DFT results

Compound & Space group & System & Functional & Remark & Result \\
\hline
GaFe$_{3}$Ge$_{2}$ & P6/mmm & neutral $\mathrm{Vac_{Ge}}$, simulation box of 36 atoms & PBEsol+DMFT & - & largest lasting moment of a d shell in the paramagnet 1.578 μB; largest instantaneous moment of a d shell 2.208 μB \\
In$_{2}$TeSe & R$\bar{3}$m & (11$\bar{2}$0) slab, slab thickness = 8.5 Å & r2SCAN & - & surface energy 0.26 J/m2 \\
NiAu2Zn & - & (110) film, about 8 Å thick, with Ag for the outermost Au & HSE06 & - & density of states within about 0.2 eV of the Fermi level 0.358 states/eV per atom \\
Zr4CuGa & P4/mcc & (101) surface, 6.1 Å film & r²SCAN+rVV10 & - & surface energy 1.96 J/m2 \\
SrCaIr2Si2 & P4mm & neutral Ir vacancy, 24-atom cell, from the pure elements & r2SCAN & - & formation energy 2.46 eV \\
Al$_{2}$GaCa & Pnma & (001) slab, slab thickness = 5.6 Å & PET-OMAD-S (machine-learned potential) & - & surface energy 0.82 J/m2 \\
Ga3AlIn2Sb3As3 & P1 & - & SCAN & - & reflectance at 589 nm 41.55 %; refractive index at 589 nm 4.250; extinction coefficient at 589 nm 1.234; refractive index at 193 nm 0.989; extinction coefficient at 193 nm 2.399 \\
BiSnAu$_{2}$ & Pmmn & - & WC & - & density of states within about 0.2 eV of the Fermi level 0.407 states/eV per atom \\
AsTe$_{2}$ & P$\bar{3}$m1 & - & PBEsol+D3(BJ) & - & density of states within about 0.2 eV of the Fermi level 0.670 states/eV per atom \\
CoGe & Pnma & (001) slab, slab thickness = 6.0 Å & LDA & - & density of states within about 0.2 eV of the Fermi level 0.743 states/eV per atom \\
AlCoRhRu & P3m1 & (11$\bar{2}$0) slab, slab thickness = 5.4 Å & HSE06 & doubtful: it includes the strain energy of another functional's geometry & surface energy 2.08 J/m2 \\
GaMnLa$_{3}$S$_{7}$ & P6$_{3}$ & - & r2SCAN & not the ground state & bulk modulus 58 GPa \\